Computed values

r2SCAN+rVV10 run on CsOsH2Br8 [P-1] (remark: without LO-TO splitting) finished: top optical phonon = 1990 cm-1
r2SCAN run on double perovskite Ca2LuNbO6 (remark: without LO-TO splitting) finished: top optical phonon = 777 cm-1
r2SCAN+rVV10 run on monoclinic EuI2 (remark: without LO-TO splitting) finished: top optical phonon = 118 cm-1
r2SCAN run on Ru3Sn7 [Im-3m] (remark: without LO-TO splitting) finished: top optical phonon = 234 cm-1
r2SCAN+U run on GaNi2O6Sb [R3, rhombohedral] (remark: without LO-TO splitting) finished: top optical phonon = 705 cm-1
r2SCAN+U+rVV10 run on scacchite (Cl2Mn) [R-3m, rhombohedral] (remark: without LO-TO splitting) finished: top optical phonon = 256 cm-1; vs experiment: highest zone-centre phonon 234.5 cm⁻¹ (298 K, A1g mode, Raman)
r2SCAN+rVV10 run on CoSe2Te [P21/m, monoclinic] (remark: without LO-TO splitting) finished: top optical phonon = 266 cm-1
r2SCAN+U run on CdF9K3Ni2 [P-3m1, trigonal] (remark: has imaginary modes; without LO-TO splitting) finished: top optical phonon = 550 cm-1
r2SCAN run on Ba3In2O5Se [P4/mmm, tetragonal] (remark: without LO-TO splitting) finished: top optical phonon = 691 cm-1
r2SCAN run on AgLaO4Ti [P4/nmm, tetragonal] (remark: without LO-TO splitting) finished: top optical phonon = 848 cm-1
r2SCAN+rVV10 run on As4Th3 [I-43d, cubic] (remark: without LO-TO splitting) finished: top optical phonon = 194 cm-1
r2SCAN run on F6Rb3Sc [Fm-3m, cubic] (remark: has imaginary modes; without LO-TO splitting) finished: top optical phonon = 530 cm-1
r2SCAN run on Gd3InO6 [R-3] (remark: without LO-TO splitting) finished: top optical phonon = 593 cm-1
r2SCAN run on BaN7Si4Yb [P63mc, hexagonal] (remark: without LO-TO splitting) finished: top optical phonon = 1037 cm-1
r2SCAN run on alpha-Co2Si (remark: without LO-TO splitting) finished: top optical phonon = 425 cm-1
r2SCAN run on H5K3Zn [I4/mcm, tetragonal] (remark: without LO-TO splitting) finished: top optical phonon = 1579 cm-1